Computed values

Within EAM (force field), Mg2CuAl intermetallic (No. 194) (remark: without LO-TO splitting) is found to have a highest-frequency Γ mode without LO–TO splitting of 306 1/cm.
BaMgAg2In (I-4m2) was studied in PET-MAD-S 1.6 (machine-learned potential) (remark: without LO-TO splitting), where its highest-frequency Γ mode without LO–TO splitting equals 184 1/cm.
Co2AgCu (R3m) was studied in EAM (force field) (remark: without LO-TO splitting), where its highest-frequency Γ mode without LO–TO splitting equals 281 1/cm.
Within PET-MAD-S 1.6 (machine-learned potential), the thallium zinc chloride TlZnCl3 (No. 12) (remark: without LO-TO splitting) is found to have a highest-frequency Γ mode without LO–TO splitting of 325 1/cm.